With transition-state theory on r²SCAN+rVV10 (no better than guessing on published processes), we obtain for the initial uptake of tricarbonyl(trimethylenemethane)ruthenium after the inhibitor 3-hexyne (100 Pa; a full layer wherever it stays) on bare TiN(100) surface versus an amorphous SiO$_{2}$ surface with 4.1 OH per nm² (precursor pressure of 10 Pa) (remark: this method missed its lab check on sticking probabilities; first steps on ideal surfaces, not a film's selectivity; one patch of a glass that a learned potential made; the limits are for a further step that takes 1 s or no time; the reference surface relaxed to a lower form; the slab has a lower form; this approach missed its lab check on selectivity; uptake on TiN(100) is rough) a lower bound of log10 of the TiN(100)-to-SiO$_{2}$ uptake-rate ratio at 150 °C of -16.5, a lower bound of log10 of the TiN(100)-to-SiO$_{2}$ uptake-rate ratio at 250 °C of -15.7, a lower bound of log10 of the TiN(100)-to-SiO$_{2}$ uptake-rate ratio at 350 °C of -15.0, an upper end of the estimated range of log10 of the TiN(100)-to-SiO$_{2}$ uptake rate ratio at 150 °C of -11.7, an upper end of the estimated range of log10 of the TiN(100)-to-SiO$_{2}$ uptake rate ratio at 250 °C of -8.1 and an upper end of the estimated range of log10 of the TiN(100)-to-SiO$_{2}$ uptake rate ratio at 350 °C of -4.9.